La2AgCu intermetallic, (110) film, ~8 Å thick by optB88-vdW => density of states N(E) averaged over approximately EF ± 0.2 eV 1.228 states/eV per atom
SiSn (#53) by hybrid DFT (HSE06) => density of states N(E) averaged over approximately EF ± 0.2 eV 0.063 states/eV per atom
C2OTi4 (001) surface (#12), 9.2 Å thin film by optB88-vdW => density of states N(E) averaged over approximately EF ± 0.2 eV 0.789 states/eV per atom
Ca2YZn3 intermetallic (#123), (110) surface, 10.1 Å thin film by r2SCAN+SOC => density of states N(E) averaged over approximately EF ± 0.2 eV 0.670 states/eV per atom
PuNiC2 (Amm2), (010) surface, 4.5 Å film by rVV10 => density of states N(E) averaged over approximately EF ± 0.2 eV 1.593 states/eV per atom, spin polarisation of the electronic states near the Fermi level 63.81 %, maximum site-projected spin moment 4.430 μ_B
barium indium oxide (Ba4In2O) (#141), (001) surface, 15.2 Å thin film by DFT (r2SCAN) => density of states N(E) averaged over approximately EF ± 0.2 eV 1.064 states/eV per atom
WAl (Fd-3m), (001) surface, 10.9 Å film by r2SCAN+rVV10 (remark: doubtful) => density of states N(E) averaged over approximately EF ± 0.2 eV 0.543 states/eV per atom
MgFe2 intermetallic (#194), (10-10) surface, 8.3 Å thin film by DFT-PBEsol => density of states N(E) averaged over approximately EF ± 0.2 eV 0.987 states/eV per atom, spin polarisation of the electronic states near the Fermi level -13.43 %, maximum site-projected spin moment 2.423 μ_B